We ran ωB97M(2)//PBE0-D3(BJ) on the gas-phase reaction Rh(Me-amd)(C2H4)2 → Rh(Me-amd)(C2H4) + C2H4 (Me-amd: N,N'-dimethylacetamidinato) (remark: not checked against measurements) and found that its BDE_298 is 173.6 kJ mol⁻¹.
We ran ωB97M-V//ωB97X-D3(BJ) on gaseous MgCl(SMe) (name: chloro(methanethiolato)magnesium) and found that its positive-ion energy change on relaxing from the neutral's geometry is -0.23 eV and its ΔE_relax (anion, neutral geometry → anion geometry) is -0.63 eV.
When an O atom (bonded to 1 In and 2 Ga; 3.09 Å from the defect) at interstitial H (charge -1; as a hydroxyl; nearest metals Ga at 2.5 Å, Zn at 2.7 Å, In at 2.8 Å, In at 3.1 Å and In at 3.1 Å) in amorphous InGaZnO4 of low density (4.75 g/cm³) is calculated with r²SCAN (remark: such values missed their lab check; a learned potential made the glass; metals trap two of the electrons, and in HSE06 such forms are almost never as stable as charge +1; includes a lasting rearrangement of the glass), the ¹⁷O quadrupolar coupling constant C_Q is 5.88 MHz and the electric field gradient asymmetry parameter is 0.31.
We ran vdW-DF2 on Ru(EtCp)2 adsorbed on bare Ir(111) (coverage 0.98 per nm², intact) (remark: the same calculation in r2SCAN+rVV10 missed its lab check; partly dissociated, with a bond stretched by over 18%; at best metastable, as a reacted form is lower in r2SCAN+rVV10) and found that its adsorption energy E_ads (negative = exothermic) is -0.91 eV.
When the gas-phase reaction AlHMe2 + NH3 → AlMe2(NH2) + H2 is calculated with r2SCAN-D4//PBE0-D3(BJ) (remark: not checked against measurements), the molar enthalpy of reaction, Δ_rH_m, at 298 K is -93.4 kJ mol⁻¹.
When breakdown of Al(CH2CHCH2)(C2H5)2 already adsorbed on Al/Co-terminated CoAl(110) into Al(C2H5)2* and CH2CHCH2* is calculated with harmonic transition-state theory on optB88-vdW//rev-vdW-DF2 (remark: the same calculation in rev-vdW-DF2 missed its lab check on barriers; a bond is so stretched that an adsorbate may be little more than its pieces; the saddle has no imaginary mode on a rigid slab), the log10 k_fwd (s⁻¹) at 200 °C is 11.1, the log10 k_fwd (s⁻¹) at 300 °C is 11.4 and the log10 k_fwd (s⁻¹) at 400 °C is 11.6.
We ran GGA-PBEsol on O_i in an amorphous-SiO2 stack bounded by Ru(0001) electrodes, with 1.1 more O atoms per nm² (1.1 angstrom from the electrode's outer atomic plane at interface no. 2, 10.5×10¹³ per square centimetre) (remark: one site in one model; only its sign was checked against measurements) and found that its shift of the metal/oxide barrier for electrons (positive toward higher effective work function) is 0.06 eV.
When an O atom (neighbours Ga at 1.83 Å (which has 4 O), Ga at 1.85 Å (3 O), Zn at 1.97 Å (4 O); 2.92 Å from the defect) at an O vacancy (charge +1; the missing O was bonded to 1 In, 1 Ga and 2 Zn; nearest metals Ga at 1.8 Å, Zn at 2.0 Å, In at 2.5 Å, Zn at 2.6 Å and Ga at 3.2 Å) in amorphous phase of In-Ga-Zn-O with 1:1:4 cation stoichiometry is calculated with HSE06 on r2SCAN geometries (remark: not checked against measurements; a learned potential made the glass; this form is never the stable one in HSE06), the ¹⁷O a_iso is -26.6 MHz, the ¹⁷O hyperfine tensor eigenvalue closest to zero is -14.8 MHz, the intermediate-magnitude principal component of the oxygen-17 hyperfine interaction is -15.2 MHz and the ¹⁷O hyperfine principal value (largest in magnitude) is -49.7 MHz.
We ran PBE0-D3(BJ)//ωB97X-D3(BJ) on the product complex of the gas-phase ligand exchange MoO2Cl2 + Al(N(CH3)2)3 → MoO2(N(CH3)2)Cl + Al(N(CH3)2)2Cl (singlet) (remark: not checked against measurements) and found that its H − H(separated reactants) at 298 K is -225.6 kJ mol⁻¹.
When the first saddle point along the path for aqueous-phase Si–N cleavage by HF2⁻ in a Si(NH2)3–N(SiH3)2 cluster representing silicon nitride (3 further explicit waters, etchant at 1 mol/L, associative path; at this point: Si-F forms) is calculated with B3LYP-D4/C-PCM, the Si–N distance to the leaving group is 1.728 Å, the imaginary frequency (absolute value) is 106 cm⁻¹, the Si···F distance for the bond being formed is 2.375 Å and the angle θ between the incipient bond and the bond to the leaving group (LG) is 79 degrees.
We ran LAK on SrNiIn4 (Cmcm) (r2SCAN structure, axes a < c < b) and found that its average Fermi velocity is 8.39 ×10⁵ m/s.
When the hop of a single Hf impurity into an adjacent Mo vacancy in Mo (Im-3m, cubic) (hop length 2.73 Å, hop vector (0.5, 0.5, 0.5) in units of the lattice vectors a, b, c) is calculated with r2SCAN + a wind-force scattering model (remark: this method missed its lab check; its sign is often wrong in transition metals), the electron-wind parameter K = ρZ_wind for I ∥ jump vector, counted negative when the wind drives the atom along the electron flow is 70 uOhm cm.
When the 180° ferroelectric domain wall parallel to (100) in the polar orthorhombic (Pca2_1) phase of ZrO2 (with the tetragonal pattern reversed and the polar layers in register, strained across the polar axis by 0% along a and +1.5% along b) is calculated with r2SCAN+rVV10, the Zr mean bond length (domain interior) is 2.167 Å, the average zirconium bond length at the domain wall is 2.179 Å and the average Zr bond length in the activated state for wall propagation is 2.168 Å.
When the gas-phase ligand exchange InCp + AlCl3 → InCl + AlCpCl2 is calculated with ωB97X-D3(BJ), the d(In-C) for the reacting bond of reactant 1 is 2.59 Å, the first-reactant Mayer bond order for the In–C bond that undergoes reaction is 1.35, the net charge on the In atom in reactant 1 by Hirshfeld partitioning is 0.23 e, the second reactant's reacting Al–Cl bond length is 2.07 Å, the Mayer bond order of the second reactant's reacting aluminum–chlorine bond is 1.27 and the Hirshfeld charge on Al in the second reactant is 0.54 e.
We ran r²SCAN on O-site N in amorphous In-Ga mixed oxide ([In]:[Ga] = 1:2) (defect of charge 0, nitrogen–gallium bonds 1.90, 1.90 and 1.95 Å long) (remark: a learned potential made the glass) and found that its q_Bader of that N is -1.23 e.
We ran transition-state theory on rev-vdW-DF2//r2SCAN+rVV10 (no better than guessing on published processes) on the initial uptake of bis(cyclopentadienyl)dihydridomolybdenum after the inhibitor acetylacetone (enol) (100 Pa; a layer with a one-molecule gap in each cell wherever it stays) on bare W(110) against amorphous Si3N4 having 4.3 NH2 and 4.3 NH sites per nm² (under 10 Pa of precursor) (remark: this method missed its lab check on sticking probabilities; first steps on ideal surfaces, not a film's selectivity; one patch of a glass that a learned potential made; the slab has a lower form; this approach missed its lab check on selectivity; uptake on W(110) may be too high) and found that its orders of magnitude by which uptake on W(110) is faster than on Si3N4 at 150 °C is 21.3, its orders of magnitude by which uptake on W(110) is faster than on Si3N4 at 250 °C is 18.3 and its orders of magnitude by which uptake on W(110) is faster than on Si3N4 at 350 °C is 16.2.